Formula	Symmetry	System	Theory	Remark	True tensile stress (at 10% tensile strain) [GPa]	True tensile stress (at 12.5% tensile strain) [GPa]	True tensile stress (at 15% tensile strain) [GPa]	True tensile stress (at 17.5% tensile strain) [GPa]	True tensile stress (at 20% tensile strain) [GPa]	True tensile stress (at 22.5% tensile strain) [GPa]
Al2Pt	Fm-3m, #225	CaF2 prototype, tensile axis ∥ [111], constant hydrostatic P = 8 GPa, other σij relaxed, σ = ε = 0 under pressure alone	DFT (PBEsol)	past the first instability in r2SCAN	10.7	12.2	14.0	15.4	16.5	18.3